DFT results

With DFT (r2SCAN), we obtain for an O atom (bonded to 1 In and 2 Zn at 1.90 to 2.05 Å) in InGaZnO4 (amorphous, low density, 5.24 g/cm³) (defect-free, quenched sample 2) (remark: such values missed their lab check; a learned potential made the glass; the sign means little, as η is near 1) a ¹⁷O NMR quadrupolar coupling parameter C_Q of -4.84 MHz and a quadrupole asymmetry parameter η of 0.97.